DFT results

[r2SCAN meta-GGA] BiTeBr (P3m1): magnetic moment = 0.00 μB per atom
[r2SCAN meta-GGA] YNi4Ga (Cmmm): magnetic moment = 0.00 μB per atom
[r2SCAN+rVV10] PdCdCs₂F₆ (Fm3̄m): magnetic moment = 0.00 μB per atom
[r2SCAN+U] FeCsF₆ (R3̄) (remark: the magnetic order is undecided): magnetic moment = 0.00 μB per atom
[r2SCAN meta-GGA] AlTiRh₂ (P6₃/mmc): magnetic moment = 0.00 μB per atom
[r2SCAN+rVV10] PBrCl8 (Cm): magnetic moment = 0.00 μB per atom
[HSE06 hybrid DFT] berlinite AlPO₄: magnetic moment = 0.00 μB per atom
[r2SCAN meta-GGA] Ni₃Ba₂O₅ (I4̄m2): magnetic moment = 0.00 μB per atom
[DFT (PBE)] Au₃USi (I4mm): magnetic moment = 0.00 μB per atom
[DFT (PBE)] Pd2TiIn (Fm-3m): magnetic moment = 0.00 μB per atom
[DFT (PBE)] α-NaOH (Cmcm): magnetic moment = 0.00 μB per atom
[r2SCAN meta-GGA] Pt₇Pd₃Mn₆ (Pm3̄m): magnetic moment = 0.00 μB per atom
[rev-vdW-DF2] GaTeSe₅Cl₃ (Cm): magnetic moment = 0.00 μB per atom
[r2SCAN meta-GGA] TaAu₂CsTe₄ (P2): magnetic moment = 0.00 μB per atom
[r2SCAN meta-GGA] Sr2GaRuO6 (P4/mcc): magnetic moment = 0.00 μB per atom
[r2SCAN meta-GGA] IrYTe (F4̄3m): magnetic moment = 0.00 μB per atom
[r2SCAN meta-GGA] Ta₂FeS₆ (P3̄): magnetic moment = 0.00 μB per atom
[r2SCAN+rVV10] Y₂CSe (R3̄m): magnetic moment = 0.00 μB per atom
[r2SCAN+rVV10] LiBiMo2O8 (I-4): magnetic moment = 0.00 μB per atom
[r2SCAN meta-GGA] Gd2MnFeC4 (Pmc21) (remark: the magnetic order is undecided): magnetic moment = 0.00 μB per atom
[r2SCAN meta-GGA] Li5CSe2 (Immm): magnetic moment = 0.00 μB per atom
[r2SCAN+rVV10] Tl2ZrSnS4 (C2/c): magnetic moment = 0.00 μB per atom
[r2SCAN+rVV10] BiNa₆H₂Br (P6₃/mmc): magnetic moment = 0.00 μB per atom
[DFT-LDA] Na₆Si₂O₇ (P1): magnetic moment = 0.00 μB per atom